At the PBEsol ΔSCF on r2SCAN+rVV10 geometries level, a Cl atom (bonded to Hf, and to Si of the surface; one of 3 alike) of intact adsorbed HfCl4 on bare β-Si3N4 (0001) surface (adsorbate coverage of 0.67 per nm²) (remark: not checked against measurements; the surface is metastable, as it has a lower form; partly dissociated, with a bond stretched by over 18%) shows an EB(Cl 2p3/2) − EB(Cl 2p3/2, Cl bonded to Hf in HfCl4 gas) of -0.80 eV.